Simulation summary

HSE06 on r²SCAN geometries run on Al2O3 (aluminium oxide), primary knock-on aluminum atom, corundum phase, 190 atoms, 0 K, one run, recoil atom 6-fold coordinated by O, initial kinetic energy 42.8 eV, directed at ≈3° to [11-20] and 29° to the vector toward a coordinating atom, along a line passing 0.2 Å from the Al atom 4.8 Å in front (remark: not checked against measurements) finished: stored defect energy after relaxation = 5.82 eV
r²SCAN run on In-Ga-Zn oxide (amorphous, 3:2:1 metal atomic ratio), O atom (bonded to 2 In and 1 Ga at 1.83 to 2.17 Å), quenched, defect-free, sample ID 1 (remark: such values missed their lab check; a learned potential made the glass) finished: oxygen-17 quadrupolar coupling C_Q = 4.99 MHz, ηQ = 0.23
ωB97M-V/SMD//B3LYP-D4 run on H3PO4 + GaCl2(PH2)(H2O) = P(O)(OH)2(OGaCl2(H2O)) + PH3 (aqueous, forward reaction), pure water as a continuum only, non-dissociated solutes at 1 mol/L (remark: checked against only a few measurements) finished: reaction free energy at 25 °C = -40.7 kJ/mol, ΔE_rxn (electronic) = -47.3 kJ/mol
r²SCAN+rVV10 run on hydroxylated MgO(111), with 13.1 bridging OH per nm², after adsorbing 6.6 HF per nm², 0.92 nm² cell (remark: a rebuilt layer, which a real surface needn't reach) finished: Bader charge state (average net charge) of newly added H attached to 1 O = 0.63 e, mean H-O bond distance for added H coordinated to 1 O = 0.980 angstrom
RPBE//rev-vdW-DF2 run on the reaction AlH3(N(CH3)3)* → AlH3* + N(CH3)3* on Al-terminated θ-CuAl2(001) precovered with 8.2 Cl per nm², 1.46 nm² cell (remark: the surface itself rearranges; any barrier to entering the layer is left out; no saddle, and the path may rise further) finished: peak energy of the proposed reaction pathway with respect to the gaseous reactant = 0.18 eV
r²SCAN run on Zr at the coincidence interface of Mo(110) with O-terminated α-quartz SiO2(0001), one solute atom per 1.19 nm², matched at 17:6 surface cells, rotated by 4.7°, SiO2 strained by -0.9% and -4.3% (remark: not checked against measurements; an idealized interface, with no sites tried inside the SiO2; the partner has distorted; the conductor would break within itself first; the fracture surfaces are metastable; the bare oxygen-rich face may have a lower form) finished: surface segregation energy E_seg^surf relative to substitution in bulk Mo, solute on the Mo fracture surface (negative if bound) = -1.21 eV
PBE0-D3(BJ) run on gaseous LaCp2(NCO) finished: permanent dipole moment = 4.32 D, highest occupied molecular orbital eigenvalue, ε_HOMO = -6.82 eV, calculated H-L gap = 5.09 eV, vibrational zero-point energy = 470.8 kJ/mol, S° at T = 298 K = 515 J/(mol K), harmonic wavenumber of the most intense infrared absorption = 2298 cm^-1
CCSD(T)//PBE0-D3(BJ) run on gas-phase reaction InMe2(OtBu) → InMe2 + OtBu (remark: not checked against measurements) finished: BDE at 298 K = 349.0 kJ/mol